DFT results

| Formula | Case | Method | IP [eV] |
|---|---|---|---|
| zinc-blende Si<sub>0.5</sub>Ge<sub>0.5</sub> | (110) facet, film thickness: 21.8 Å, termination: H | DFT (r2SCAN) | 4.58 |